First-principles data

formula  system  functional  remark  result
dissociation of adsorbed CH2CCHCH into adsorbed CH2CCHC and an adsorbed H atom on Si-terminated PtSi(011) (axes b < a < c)  -  harmonic transition-state theory on r²SCAN+rVV10//rev-vdW-DF2  the same calculation in rev-vdW-DF2 missed its lab check on barriers  log₁₀ of the forward rate constant kf (s⁻¹) at 200 °C -11.3; log₁₀ of the forward rate constant kf (s⁻¹) at 300 °C -7.0; log₁₀ of the forward rate constant kf (s⁻¹) at 400 °C -4.0; common logarithm of the rate constant of the back reaction in s⁻¹ per site, at 300 °C and unit coverages 1.8
the reaction CCN* → CN* + C* on Al-terminated θ-CuAl2(001)  -  harmonic transition-state theory on RPBE//rev-vdW-DF2  the surface itself rearranges  log₁₀ of the forward rate constant kf (s⁻¹) at 200 °C -8.9; log₁₀ of the forward rate constant kf (s⁻¹) at 300 °C -5.0; log₁₀ of the forward rate constant kf (s⁻¹) at 400 °C -2.3
reaction Rh(MeCp)(chd)* + O* → Rh(chd)* + cyclo[C(CH3)(O)CHCHCHCH]* on Rh(111)  chd: 1,3-cyclohexadiene  harmonic transition-state theory on rev-vdW-DF2  this method missed its lab check on barriers; the path may rise further; only an estimate, as no saddle converged  log10 of the forward reaction rate per site in s⁻¹ at unit coverages and 200 °C 9.5; log10 of the forward reaction rate per site in s⁻¹ at unit coverages and 300 °C 9.9; log10 of the forward reaction rate per site in s⁻¹ at unit coverages and 400 °C 10.2; common logarithm of the rate constant of the back reaction in s⁻¹ per site, at 300 °C and unit coverages 0.7
CH2CCH2* + O* -> CH2CCH* + OH* on Ir (211)  -  harmonic transition-state theory on rev-vdW-DF2  this method missed its lab check on barriers  log10 of the forward reaction rate per site in s⁻¹ at unit coverages and 200 °C -3.5; log10 of the forward reaction rate per site in s⁻¹ at unit coverages and 300 °C -0.5; log10 of the forward reaction rate per site in s⁻¹ at unit coverages and 400 °C 1.7; common logarithm of the rate constant of the back reaction in s⁻¹ per site, at 300 °C and unit coverages -2.2
bond-breaking step that turns adsorbed CH3O into adsorbed HCHO plus hydrogen adatom on Co/Si-terminated CoSi(100)  -  harmonic transition-state theory on rev-vdW-DF2  this method missed its lab check on barriers  log₁₀ of the forward rate constant kf (s⁻¹) at 200 °C 6.2; log₁₀ of the forward rate constant kf (s⁻¹) at 300 °C 7.3; log₁₀ of the forward rate constant kf (s⁻¹) at 400 °C 8.1; common logarithm of the rate constant of the back reaction in s⁻¹ per site, at 300 °C and unit coverages 10.9
reaction Ta(N(CH3)2)2(NH3)* → Ta(N(CH3)2)2(NH2)* + H* on N-terminated ε-TaN(10-11)  -  harmonic transition-state theory on optB88-vdW//rev-vdW-DF2  the same calculation in rev-vdW-DF2 missed its lab check on barriers  log₁₀ of the forward rate constant kf (s⁻¹) at 200 °C 6.6; log₁₀ of the forward rate constant kf (s⁻¹) at 300 °C 7.6; log₁₀ of the forward rate constant kf (s⁻¹) at 400 °C 8.3; common logarithm of the rate constant of the back reaction in s⁻¹ per site, at 300 °C and unit coverages -5.1
Langmuir–Hinshelwood step cyclo[C(C(C)(CH3))CHCHC(CH2)CHCH](a) + O(a) → cyclo[C(C(C)(CH3))CHCC(CH2)CHCH](a) + OH(a) over Ru(0001)  -  harmonic transition-state theory on rev-vdW-DF2  this method missed its lab check on barriers  log10 of the forward reaction rate per site in s⁻¹ at unit coverages and 200 °C -4.3; log10 of the forward reaction rate per site in s⁻¹ at unit coverages and 300 °C -1.2; log10 of the forward reaction rate per site in s⁻¹ at unit coverages and 400 °C 1.0; common logarithm of the rate constant of the back reaction in s⁻¹ per site, at 300 °C and unit coverages 6.8
reaction SiCl2CH2CHCH2(a) → SiClCH2CHCH2(a) + Cl(a) on RhSi(011) in the MnP structure with Si termination (axes b < a < c)  -  harmonic transition-state theory on r²SCAN+rVV10//rev-vdW-DF2  the same calculation in rev-vdW-DF2 missed its lab check on barriers; no saddle, as the path falls straight to the products  log₁₀ of the forward rate constant kf (s⁻¹) at 200 °C 12.3; log₁₀ of the forward rate constant kf (s⁻¹) at 300 °C 12.4; log₁₀ of the forward rate constant kf (s⁻¹) at 400 °C 12.5; common logarithm of the rate constant of the back reaction in s⁻¹ per site, at 300 °C and unit coverages 8.2
CHCHCHCCH(a) → CHCHCH(a) + CHC(a) at the Si-terminated TaSi2(10-12) surface  -  harmonic transition-state theory on r²SCAN+rVV10//rev-vdW-DF2  the same calculation in rev-vdW-DF2 missed its lab check on barriers  log₁₀ of the forward rate constant kf (s⁻¹) at 200 °C -0.5; log₁₀ of the forward rate constant kf (s⁻¹) at 300 °C 1.9; log₁₀ of the forward rate constant kf (s⁻¹) at 400 °C 3.6; common logarithm of the rate constant of the back reaction in s⁻¹ per site, at 300 °C and unit coverages -6.9
reaction SiI* → I* + Si* on Si-terminated ZrSi2(021) (axes c < a < b)  -  harmonic transition-state theory on RPBE//rev-vdW-DF2  -  log₁₀ of the forward rate constant kf (s⁻¹) at 200 °C 5.6; log₁₀ of the forward rate constant kf (s⁻¹) at 300 °C 6.8; log₁₀ of the forward rate constant kf (s⁻¹) at 400 °C 7.6; common logarithm of the rate constant of the back reaction in s⁻¹ per site, at 300 °C and unit coverages 4.3
surface reaction Co(cyclo[C(CHCH3)CHCHCHCH])(ads) → Co(ads) + cyclo[C(CHCH3)CHCHCHCH](ads) on CoAl(110) (Al/Co termination)  -  harmonic transition-state theory on RPBE//rev-vdW-DF2  the program warned about an electronic state; the barrier may be far too high, as the path may not begin at the reactant's lowest pose  log₁₀ of the forward rate constant kf (s⁻¹) at 200 °C 2.3; log₁₀ of the forward rate constant kf (s⁻¹) at 300 °C 4.2; log₁₀ of the forward rate constant kf (s⁻¹) at 400 °C 5.5
CH3CH(CH3)N* → CH3C(CH3)N* + H* on the Si-terminated NiSi2(111) surface  -  harmonic transition-state theory on r²SCAN+rVV10//rev-vdW-DF2  the same calculation in rev-vdW-DF2 missed its lab check on barriers  log₁₀ of the forward rate constant kf (s⁻¹) at 200 °C 10.6; log₁₀ of the forward rate constant kf (s⁻¹) at 300 °C 11.1; log₁₀ of the forward rate constant kf (s⁻¹) at 400 °C 11.5; common logarithm of the rate constant of the back reaction in s⁻¹ per site, at 300 °C and unit coverages 3.3
*Mo(N(CH3)2)4 → *Mo(CH3NCH2)(N(CH3)2)3 + *H over C/Mo(110) (C precoverage 9.1 atoms/nm²)  cell cross-section 1.75 nm^2  harmonic transition-state theory on optB88-vdW//rev-vdW-DF2  the same calculation in rev-vdW-DF2 missed its lab check on clean surfaces' barriers; the surface itself rearranges; the layer rearranges into a lower form than its reference; it may split as it lands; the layer has a lower arrangement that the search missed; counts from the reactant's rearranged layer; may include a further rebuilding of the surface  log₁₀ of the forward rate constant kf (s⁻¹) at 200 °C 4.4; log₁₀ of the forward rate constant kf (s⁻¹) at 300 °C 5.9; log₁₀ of the forward rate constant kf (s⁻¹) at 400 °C 6.9
Al(CH3)2ClF(a) → Al(CH3)ClF(a) + CH3(a), IrAl(110), Al/Ir termination  -  harmonic transition-state theory on rev-vdW-DF2  this method missed its lab check on barriers; the saddle has no imaginary mode on a rigid slab; the barrier may be too low, as DFT didn't follow the whole path  log₁₀ of the forward rate constant kf (s⁻¹) at 200 °C 12.8; log₁₀ of the forward rate constant kf (s⁻¹) at 300 °C 12.8; log₁₀ of the forward rate constant kf (s⁻¹) at 400 °C 12.7; common logarithm of the rate constant of the back reaction in s⁻¹ per site, at 300 °C and unit coverages 5.6
the reaction Ti(N(CH3)2)2(NH3)* → Ti(N(CH3)2)2(NH2)* + H* on N/Ti-terminated TiN(100)  -  harmonic transition-state theory on optB88-vdW//rev-vdW-DF2  the same calculation in rev-vdW-DF2 missed its lab check on barriers; the barrier may be too low, as DFT didn't follow the whole path  log₁₀ of the forward rate constant kf (s⁻¹) at 200 °C 9.2; log₁₀ of the forward rate constant kf (s⁻¹) at 300 °C 9.7; log₁₀ of the forward rate constant kf (s⁻¹) at 400 °C 10.1; common logarithm of the rate constant of the back reaction in s⁻¹ per site, at 300 °C and unit coverages 4.9
bond-breaking step that turns adsorbed CHCC into adsorbed CCC plus hydrogen adatom on Ni/Si-terminated NiSi(111)  -  harmonic transition-state theory on optB88-vdW//rev-vdW-DF2  the same calculation in rev-vdW-DF2 missed its lab check on barriers  log₁₀ of the forward rate constant kf (s⁻¹) at 200 °C -3.8; log₁₀ of the forward rate constant kf (s⁻¹) at 300 °C -0.8; log₁₀ of the forward rate constant kf (s⁻¹) at 400 °C 1.4; common logarithm of the rate constant of the back reaction in s⁻¹ per site, at 300 °C and unit coverages 3.7
surface reaction iPr-amd(ads) + HCOOH(ads) → HiPr-amd(ads) + HCOO(ads) on Cu(111)  HiPr-amd: N,N'-diisopropylacetamidine, iPr-amd: N,N'-diisopropylacetamidinate  harmonic transition-state theory on rev-vdW-DF2  this method missed its lab check on barriers  log10 of the forward reaction rate per site in s⁻¹ at unit coverages and 200 °C 11.2; log10 of the forward reaction rate per site in s⁻¹ at unit coverages and 300 °C 11.2; log10 of the forward reaction rate per site in s⁻¹ at unit coverages and 400 °C 11.2; common logarithm of the rate constant of the back reaction in s⁻¹ per site, at 300 °C and unit coverages 6.9
reaction Ti(N(CH3)2)(Cp)* → Ti(Cp)* + N(CH3)2* on Al-terminated γ-TiAl(110)  -  harmonic transition-state theory on RPBE//rev-vdW-DF2  may include the slab's own magnetism  log₁₀ of the forward rate constant kf (s⁻¹) at 200 °C 3.8; log₁₀ of the forward rate constant kf (s⁻¹) at 300 °C 5.5; log₁₀ of the forward rate constant kf (s⁻¹) at 400 °C 6.6; common logarithm of the rate constant of the back reaction in s⁻¹ per site, at 300 °C and unit coverages 4.4
reaction between RuCl4 and SiH3 adsorbates giving surface-bound RuCl3 and SiH3Cl on the (110) face of CsCl-type RuSi terminated by both ruthenium and silicon  -  harmonic transition-state theory on optB88-vdW//rev-vdW-DF2  the same calculation in rev-vdW-DF2 missed its lab check on barriers; the saddle is only one stage's, and another may be higher; DFT didn't follow the whole path  log10 of the forward reaction rate per site in s⁻¹ at unit coverages and 200 °C 6.6; log10 of the forward reaction rate per site in s⁻¹ at unit coverages and 300 °C 7.7; log10 of the forward reaction rate per site in s⁻¹ at unit coverages and 400 °C 8.4; common logarithm of the rate constant of the back reaction in s⁻¹ per site, at 300 °C and unit coverages 5.0
dissociation of adsorbed CH3CH(CH3)OH into adsorbed CH3C(CH3)OH and H on Ni(111)  -  harmonic transition-state theory on RPBE//rev-vdW-DF2  -  log₁₀ of the forward rate constant kf (s⁻¹) at 200 °C 2.9; log₁₀ of the forward rate constant kf (s⁻¹) at 300 °C 4.7; log₁₀ of the forward rate constant kf (s⁻¹) at 400 °C 6.0; common logarithm of the rate constant of the back reaction in s⁻¹ per site, at 300 °C and unit coverages 9.7; log10 γ at 300 °C, γ = reaction probability per gas-surface collision -13.1
the reaction Si2H6* → SiH3SiH2* + H* on Si-terminated NbSi2(10-12)  -  harmonic transition-state theory on rev-vdW-DF2  this method missed its lab check on barriers; it probably has a faster way to split  log₁₀ of the forward rate constant kf (s⁻¹) at 200 °C 13.0; log₁₀ of the forward rate constant kf (s⁻¹) at 300 °C 13.1; log₁₀ of the forward rate constant kf (s⁻¹) at 400 °C 13.1; common logarithm of the rate constant of the back reaction in s⁻¹ per site, at 300 °C and unit coverages 5.1; log10 γ at 300 °C, γ = reaction probability per gas-surface collision 0.0
reaction Ni(CH3C(O)CC(CH3)O)(acac)* → Ni(acac)* + CH3C(O)CC(CH3)O* on Al/Ni-terminated NiAl(110)  acac: acetylacetonate  harmonic transition-state theory on rev-vdW-DF2  this method missed its lab check on barriers; no saddle was found on the path  log₁₀ of the forward rate constant kf (s⁻¹) at 200 °C 10.2; log₁₀ of the forward rate constant kf (s⁻¹) at 300 °C 10.8; log₁₀ of the forward rate constant kf (s⁻¹) at 400 °C 11.2; common logarithm of the rate constant of the back reaction in s⁻¹ per site, at 300 °C and unit coverages 11.9
breakup of surface-bound SiBr2Cl into surface-bound SiBrCl and Br fragments on (021)-oriented, Si-terminated C49 TiSi2 (crystal axes chosen so that a < c < b)  -  harmonic transition-state theory on r²SCAN+rVV10//rev-vdW-DF2  the same calculation in rev-vdW-DF2 missed its lab check on barriers  log₁₀ of the forward rate constant kf (s⁻¹) at 200 °C 8.2; log₁₀ of the forward rate constant kf (s⁻¹) at 300 °C 9.0; log₁₀ of the forward rate constant kf (s⁻¹) at 400 °C 9.6; common logarithm of the rate constant of the back reaction in s⁻¹ per site, at 300 °C and unit coverages 1.9
the reaction Mo(PF3)6* → Mo(PF3)5* + PF3* on Si-terminated tetragonal MoSi2(112) precovered with 15.7 Si per nm²  1.65 nm² cell  harmonic transition-state theory on r²SCAN+rVV10//rev-vdW-DF2  the same calculation in rev-vdW-DF2 missed its lab check on clean surfaces' barriers; the surface itself rearranges; the layer rearranges into a lower form than its reference; the search may have missed a lower arrangement of the layer; the layer is metastable  log₁₀ of the forward rate constant kf (s⁻¹) at 200 °C 1.8; log₁₀ of the forward rate constant kf (s⁻¹) at 300 °C 3.8; log₁₀ of the forward rate constant kf (s⁻¹) at 400 °C 5.2; common logarithm of the rate constant of the back reaction in s⁻¹ per site, at 300 °C and unit coverages -1.8; log10 γ at 300 °C, γ = reaction probability per gas-surface collision -5.0
the reaction AlF2* → AlF* + F* on Al-terminated RuAl(100)  -  harmonic transition-state theory on r²SCAN+rVV10//rev-vdW-DF2  the same calculation in rev-vdW-DF2 missed its lab check on barriers  log₁₀ of the forward rate constant kf (s⁻¹) at 200 °C 4.6; log₁₀ of the forward rate constant kf (s⁻¹) at 300 °C 6.1; log₁₀ of the forward rate constant kf (s⁻¹) at 400 °C 7.1; common logarithm of the rate constant of the back reaction in s⁻¹ per site, at 300 °C and unit coverages 10.4
Ti(C2H5)F3* → Ti(C2H4)F3* + H* on the Al-terminated Al3Ti(110) surface  -  harmonic transition-state theory on RPBE//rev-vdW-DF2  the barrier may be too low, as DFT didn't follow the whole path  log₁₀ of the forward rate constant kf (s⁻¹) at 200 °C 6.8; log₁₀ of the forward rate constant kf (s⁻¹) at 300 °C 7.9; log₁₀ of the forward rate constant kf (s⁻¹) at 400 °C 8.7; common logarithm of the rate constant of the back reaction in s⁻¹ per site, at 300 °C and unit coverages 12.6
elementary step CHNH* → CNH* + H* on the Ni-terminated (100) surface of δ-Ni2Si (axes b < a < c)  -  harmonic transition-state theory on RPBE//rev-vdW-DF2  -  log₁₀ of the forward rate constant kf (s⁻¹) at 200 °C 5.9; log₁₀ of the forward rate constant kf (s⁻¹) at 300 °C 7.4; log₁₀ of the forward rate constant kf (s⁻¹) at 400 °C 8.5; common logarithm of the rate constant of the back reaction in s⁻¹ per site, at 300 °C and unit coverages 8.6
reaction H2* + F* → HF* + H* on Mo/N-terminated β-Mo2N(001)  -  harmonic transition-state theory on rev-vdW-DF2  this method missed its lab check on barriers  log10 of the forward reaction rate per site in s⁻¹ at unit coverages and 200 °C 1.6; log10 of the forward reaction rate per site in s⁻¹ at unit coverages and 300 °C 3.8; log10 of the forward reaction rate per site in s⁻¹ at unit coverages and 400 °C 5.3; common logarithm of the rate constant of the back reaction in s⁻¹ per site, at 300 °C and unit coverages 11.8
TaCl* + H* → Ta* + HCl* on Al3Ta (110), Al-terminated surface  -  harmonic transition-state theory on RPBE//rev-vdW-DF2  a lower minimum lies just before the saddle  log10 of the forward reaction rate per site in s⁻¹ at unit coverages and 200 °C -8.2; log10 of the forward reaction rate per site in s⁻¹ at unit coverages and 300 °C -4.4; log10 of the forward reaction rate per site in s⁻¹ at unit coverages and 400 °C -1.8
dissociation of adsorbed SiBr2Cl2 into SiBr2Cl* and Cl* on Si-terminated t-WSi2(112) (tetragonal)  -  harmonic transition-state theory on r²SCAN+rVV10//rev-vdW-DF2  the same calculation in rev-vdW-DF2 missed its lab check on barriers; a lower path, on which other bonds change too, may exist  log₁₀ of the forward rate constant kf (s⁻¹) at 200 °C 4.2; log₁₀ of the forward rate constant kf (s⁻¹) at 300 °C 5.9; log₁₀ of the forward rate constant kf (s⁻¹) at 400 °C 7.0; common logarithm of the rate constant of the back reaction in s⁻¹ per site, at 300 °C and unit coverages -9.3; log10 γ at 300 °C, γ = reaction probability per gas-surface collision -7.1
dissociation of adsorbed CH3OH into adsorbed CH3O and H on W(110)  -  harmonic transition-state theory on r²SCAN+rVV10//rev-vdW-DF2  the same calculation in rev-vdW-DF2 missed its lab check on barriers  log₁₀ of the forward rate constant kf (s⁻¹) at 200 °C 10.9; log₁₀ of the forward rate constant kf (s⁻¹) at 300 °C 11.2; log₁₀ of the forward rate constant kf (s⁻¹) at 400 °C 11.4; common logarithm of the rate constant of the back reaction in s⁻¹ per site, at 300 °C and unit coverages -3.5; log10 γ at 300 °C, γ = reaction probability per gas-surface collision 0.0
dissociation of adsorbed SiCl2I2 into adsorbed SiCl2I and an adsorbed I atom on Si-terminated IrSi(011) (axes b < a < c)  -  harmonic transition-state theory on rev-vdW-DF2  this method missed its lab check on barriers; DFT didn't follow the whole path  log₁₀ of the forward rate constant kf (s⁻¹) at 200 °C 11.7; log₁₀ of the forward rate constant kf (s⁻¹) at 300 °C 11.8; log₁₀ of the forward rate constant kf (s⁻¹) at 400 °C 11.9; common logarithm of the rate constant of the back reaction in s⁻¹ per site, at 300 °C and unit coverages -3.3; log10 γ at 300 °C, γ = reaction probability per gas-surface collision 0.0